First-principles data

We ran ωB97M-V//ωB97X-D3(BJ) on the gas-phase dissociation NbCl4(NEtMe)⁻ → NbCl3(NEtMe) + Cl⁻ (remark: not checked against measurements) and found that its ΔE_diss(0 K) is 2.13 eV.

We ran ωB97X-D3(BJ) on the transition state of the gas-phase ligand exchange Cu(P(CH3)3)Cp + Al(CH3)3 → Cu(P(CH3)3)(CH3) + Al(CH3)2Cp (step 1 of the 2-step path with 2S+1 = 1) and found that its imaginary-mode wavenumber (magnitude) is 55 cm-1 and its Hirshfeld fragment charge (first reactant) is 0.32 e.

We ran rev-vdW-DF2 on the band of the Hf-N stretch of N bonded to two C and Hf (one mode per cell) at the reacting site after the step (O)2Hf(NEtMe)2* + H2O → (O)2Hf(NEtMe)(OH)* + HNEtMe (earlier: Hf(NEtMe)4 binds at O-H and loses NEtMe as HNEtMe, then the grafted group loses NEtMe as HNEtMe to another O-H) on a-SiO2 with 4.1 surface OH sites per nm² (1.5 nm² surface cell) (remark: one small patch, and a learned potential made the glass; the product may have lower forms) and found that its average length of the bonds undergoing the stretching vibration is 2.007 angstrom.

We ran HSE06 ΔSCF on r2SCAN+rVV10 geometries on a Cl atom (in Cl3Hf; bonded to Hf; one of 3 alike) of reacted HfCl4 (split into Cl3HHfO (with OH from the slab, on O) and Cl (on Ge)) on dimerized Ge(100) (2×1) fully covered by OH/H pairs, one per dimer, with the OH groups in line along one side of the row (coverage 0.78 × 10¹⁴ cm⁻²) (remark: not checked against measurements; other products may be lower) and found that its ΔBE(Cl 2p3/2) vs. Cl bonded to Hf in HfCl4(g) is -2.46 eV.

We ran r2SCAN+rVV10//rev-vdW-DF2 on the reaction Rh(EtCp)(CO)2* → Rh(CO)2* + (EtCp)* on Rh(111) precovered with 7.6 CO per nm² (1.57 nm² cell) (remark: the same calculation in rev-vdW-DF2 missed its lab check on clean surfaces' barriers; the energy of spin polarization is rev-vdW-DF2's; any barrier to entering the layer is left out; only an estimate, as no saddle converged; the slab's lower magnetic state isn't used) and found that its energy of the activated complex relative to the reactant in the gas phase is -0.31 eV.

When an O atom (bonded to 1 Ga and 3 Zn; 3.99 Å from the defect) at interstitial H (charge -1; as H on metal; nearest metals Zn at 1.7 Å, Ga at 1.7 Å, Zn at 2.7 Å, Zn at 3.0 Å and Zn at 3.1 Å) in a-GaZnO (Ga:Zn = 1:2) is calculated with r²SCAN (remark: not checked against measurements; a learned potential made the glass; usually not the lowest form at this charge; without the cell's charged background, about 0.2 eV higher per unit of positive charge; with the core hole its sign may differ), the initial-state O 1s core-level shift (CLS) from the mean O binding energy in the defect-free film is 0.24 eV and the change in the atom's initial-state O 1s binding energy on introducing the defect is 0.18 eV.

We ran DD-PBE0 on HSE06 geometries on the C_O–C_O center in α-Al2O3 (spin-1/2 center with charge -1 and roughly C1 symmetry) and found that its total net spin on aluminum atoms is 0.17 electrons, its total net spin on carbon atoms is 0.71 electrons and its total net spin on oxygen atoms is 0.12 electrons.

We ran r²SCAN on InAlP2(P-4m2):Te_P 3.12%, 6.8×10²⁰ cm⁻³ (ordered alloy, neutral dopants in a periodic supercell, undoped r2SCAN lattice parameters, without SOC) (remark: not checked against measurements; the sampled k-points may miss some valleys) and found that its Fermi energy measured from the bottom of the conduction band is 0.266 eV.

When the decomposition of SiH2Cl2* to SiHCl2* + H* over silicon-terminated TaSi2(10-12) with preadsorbed iodine (6.5 atoms/nm²) (supercell area of 1.53 nm²) is calculated with rev-vdW-DF2 (remark: this method missed its lab check on clean surfaces' barriers; the barrier may be too high, as the path starts above the reactants' lowest state; the layer rearranges into a higher form than its reference, and a lower one may exist; the search may have missed a lower arrangement of the layer), the energy of the activated complex relative to the reactant in the gas phase is 2.32 eV.

We ran LAK on r2SCAN geometries on the nearest metal to an H on metal at an O vacancy holding one H (charge -1; with two electrons trapped on metals) in amorphous In-Ga-Zn oxide (In:Ga:Zn = 2:1:3) (remark: such values missed their lab check, which had only other elements; a learned potential made the glass; most sites may ionize in a larger cell; some sites aren't minima in HSE06; some sites include a lasting rearrangement of the glass; most sites are probably less stable than at charge +1) and found that its mean magnitude of the ¹¹⁵In quadrupolar coupling constant C_Q over 8 sites where that atom is In is 243 MHz, its min. absolute ¹¹⁵In QCC (C_Q, 8 In sites) is 147 MHz, its maximum magnitude of the ¹¹⁵In quadrupolar coupling constant C_Q over 8 In sites is 335 MHz, its site-to-site variation in the absolute ¹¹⁵In quadrupole coupling constant C_Q (1σ, 8 indium sites) is 81 MHz, its ¹¹⁵In NQCC magnitude abs(C_Q), averaged over the 3 sites where it is bonded to 4 O and 1 H is 247 MHz and its ¹¹⁵In NQCC magnitude abs(C_Q), averaged over the 5 sites where it is bonded to 5 O and 1 H is 240 MHz.

We ran r²SCAN on a Zn atom (bonded to 4 O; 3.69 Å from the defect) at an O vacancy (charge +2; the missing O was bonded to 4 Zn; nearest metals Zn at 2.1 Å, Zn at 2.6 Å, Zn at 2.7 Å, Zn at 2.8 Å and Zn at 3.4 Å) in a-GaZnO (Ga:Zn = 1:5) (remark: such values missed their lab check; a learned potential made the glass) and found that its nuclear quadrupole coupling constant C_Q of ⁶⁷Zn is -18.8 MHz and its electric field gradient asymmetry parameter is 0.82.

When gaseous InH2Ph (name: dihydrido(phenyl)indium) is calculated with binary-encounter-Bethe (BEB) theory on G0W0 levels//ωB97X-D3(BJ) (remark: not checked against measurements), the 10 eV total electron ionisation (EI) cross-section is 0.312 Å², the 12 eV total electron ionisation (EI) cross-section is 1.50 Å², the 15 eV total electron ionisation (EI) cross-section is 3.87 Å², the 20 eV total electron ionisation (EI) cross-section is 8.08 Å², the 30 eV total electron ionisation (EI) cross-section is 13.9 Å² and the 50 eV total electron ionisation (EI) cross-section is 18.6 Å².

When B-Lu codoped zincblende AlN with 16.7% and 16.7% of the cations replaced, respectively (zero external stress, random alloy modelled by one Al32B8Lu8N48 SQS) is calculated with r2SCAN+rVV10, the effective coordination number of aluminum is 3.9, the mean Al bond length is 1.897 angstrom, the effective coordination number of lutetium is 4.1, the mean Lu bond length is 2.175 angstrom, the effective coordination number of boron is 3.2 and the mean B bond length is 1.540 angstrom.

We ran rev-vdW-DF2 on the reaction Ti(CH3)2Cp2* + H* → Ti(CH3)2(Cp)* + CpH* on Si/Ti-terminated Ti5Si3(0001) (remark: this method missed its lab check; the program warned about an electronic state; a much lower path may exist; only an estimate, as no saddle converged) and found that its Ea relative to separately adsorbed reactants is 1.94 eV.

We ran harmonic transition-state theory on RPBE//rev-vdW-DF2 on the reaction CH3OH* → CH3O* + H* on Ru(0001) precovered with 0.6 p-cymene per nm² (1.59 nm² cell, cymene: p-cymene) (remark: any barrier to entering the layer is left out) and found that its decadic logarithm of the reactive sticking coefficient at 300 °C in the absence of blocking by the layer is -8.6.

We ran RPBE//r2SCAN+rVV10 on the etch step (*N)2(*NH)Ti(NH2) + HF(g) + H2O(g) → (*N)2(*NH)TiF + H2O(g) + NH3(g) (HF replacing NH2, with H2O as the proton's relay; Ti in place of the reacting Si atom) on β-Si3N4(0001) with 6.0 NH2 and 6.0 NH per nm² (1.50 nm² cell) (remark: r2SCAN+rVV10 missed its lab check on barriers; a higher saddle may lie on the way; a proton is already shared or passed in the adsorbed state) and found that its forward barrier from the adsorbed state is 0.27 eV.

When the N_O–F_O center in polar orthorhombic HfO2 in Pca21 (charge +1, spin 1/2, on the O site with 3 Hf at a mean 2.10 Å and the O site with 3 Hf at a mean 2.10 Å, about C1 symmetry, nucleus: O with 4 Hf at 2.12 to 2.24 Å, 2.79 Å from the atom with the most spin) is calculated with HSE06 (remark: the electron may be partly the host's own), the ¹⁷O principal hyperfine coupling constant (smallest in magnitude) is -5.59 MHz, the ¹⁷O A-tensor eigenvalue of intermediate magnitude is -5.65 MHz, the largest-magnitude principal value of the ¹⁷O hyperfine tensor is -17.7 MHz and the core contribution to the ¹⁷O Fermi contact term is 3.01 MHz.

When a surface Si atom (bonded to O and 2 Si, and to I of the adsorbate; 0.8 Å below the adsorbate-free surface's top heavy atom) beside reacted HI (split into I (on Si) and H (on Si)) on dimerized Si(100) (2×1) fully covered by OH/H pairs, one per dimer, with the OH groups in line along one side of the row (coverage 0.85 × 10¹⁴ cm⁻²) is calculated with HSE06 ΔSCF on r2SCAN+rVV10 geometries (remark: its lab check passed, but had no case like this; the surface is metastable, as it has a lower form; other products may be lower), the EB(Si 2p3/2) (adsorbate-free surface E_vac = 0, calibrated to one experimental line) is 105.40 eV and the Si 2p3/2 CLS relative to the substrate component is 1.72 eV.

When the point defect Cu_Si in 4H-SiC (4H polytype, Si(h) site, q = -2, 1 unpaired electron, no phonon-carrier scattering, defect concentration 1×10²⁰ cm⁻³, directionally averaged) is calculated with HSE06 (partly with r2SCAN force constants) + T-matrix and Boltzmann transport (remark: the same calculation in r2SCAN missed its lab check on dopants that give free carriers; leaves out scattering by the defect's spin or reorientation; rough, as its electronic state depends on the k-points), the phonon thermal conductivity at 300 K with the defect's mass mismatch but unchanged force constants is 271 W/m-K.

We ran rev-vdW-DF2 on the reaction Cu(hfac)2(g) + 21/4 O3(g) → Cu(s) + 5/2 CF4(g) + 7/4 CO2(g) + 23/4 CO(g) + 21/4 O2(g) + 2 HF(g) (hfac: hexafluoroacetylacetonate) (remark: this method missed its lab check, putting depositions too far uphill) and found that its electronic energy of reaction is -14.60 eV, its Gibbs reaction energy at 200 °C, all gases at 1 bar each is -23.20 eV, its Gibbs reaction energy at 300 °C, all gases at 1 bar each is -24.88 eV and its Gibbs reaction energy at 400 °C, all gases at 1 bar each is -26.53 eV.

When the point defect Fe_i in GaN (q = +2, S = 4/2, n_def = 1×10²⁰ cm⁻³, without phonon–carrier scattering, orientational average) is calculated with HSE06 (partly with r2SCAN force constants) + T-matrix and Boltzmann transport (remark: the same calculation in r2SCAN missed its lab check on dopants that give free carriers; the defect's scattering is probably a little low; leaves out scattering by the defect's spin or reorientation; the force constants are rough), the LTC at 300 K with a 20 nm boundary MFP is 14.1 W/m-K, the LTC at 300 K with a 100 nm boundary MFP is 26.6 W/m-K and the LTC at 300 K with a 1000 nm boundary MFP is 45.8 W/m-K.

We ran G0W0@ωB97X-D3(BJ)//ωB97X-D3(BJ) on gaseous Mo(iPr)F5 (name: pentafluoro(isopropyl)molybdenum) (remark: not checked against measurements) and found that its vertical ionization energy from occupied level 7 (counted from the HOMO, degenerate levels as one) is 15.0 eV, its vertical ionization energy from occupied level 8 (counted from the HOMO, degenerate levels as one) is 15.0 eV, its vertical ionization energy from occupied level 9 (counted from the HOMO, degenerate levels as one) is 15.4 eV, its vertical ionization energy from occupied level 10 (counted from the HOMO, degenerate levels as one) is 15.7 eV, its vertical ionization energy from occupied level 11 (counted from the HOMO, degenerate levels as one) is 15.8 eV and its vertical ionization energy from occupied level 12 (counted from the HOMO, degenerate levels as one) is 16.2 eV.

We ran r2SCAN+rVV10 on rescaled rev-vdW-DF2 geometries on atomic hydrogen incorporated interstitially just below the (0001)-oriented Ti surface (1.9 H atoms/nm², lowest-energy site within 2.15 Å below the surface) (remark: the same calculation in rev-vdW-DF2 missed its lab check on pure metals; magnetic, but relaxed without spin) and found that its dissociative absorption energy of gaseous H2 per H atom (negative for exothermic uptake) is -0.62 eV and its energy relative to the H adatom is 0.64 eV.

We ran TASK on r2SCAN geometries on SiGe (F-43m) with Be on 6.25% of the Si sites (1.5×10²¹ cm⁻³) (ordered alloy, periodic array of neutral dopants, at the undoped r2SCAN lattice, no spin-orbit coupling) (remark: the same calculation in HSE06 missed its lab check) and found that its computed change in the gap between the host-like VBM and CBM on doping is -0.130 eV.